We ran PBEsol on BaLa2Nb2O9 [I4/mmm] (+1% uniaxial strain along [100]) and found that its volume is 14.0 Å3/atom. When MoCr₂Ge [Ama2] (at 6 gigapascals) is calculated with r2SCAN, the volume is 12.6 Å3/atom. We ran PET-OMat-S (machine-learned potential) on TiCo [Pm-3m] (-1.2% uniaxial strain along [111]) and found that its volume is 13.2 Å3/atom. We ran PBEsol on Rh₆SnPb [Cm] and found that its volume is 15.2 Å3/atom. We ran PET-MAD-S 1.6 (machine-learned potential) on Au₂SnSb [P4/mmm] (+0.8% [110] uniaxial strain) and found that its volume is 23.4 Å3/atom. When MoCo [Pm-3m] is calculated with r2SCAN (remark: not the ground state), the volume is 13.5 Å3/atom. We ran PET-OMat-S+D3(BJ) (machine-learned potential) on In₆TeSe₂S₃ [P3m1] (-3% [11-20] uniaxial strain) and found that its volume is 28.2 Å3/atom. When Ni3CuAl2 [P3m1] (+2.4% biaxial strain in the (11-20) plane) is calculated with HSE06, the volume is 12.3 Å3/atom.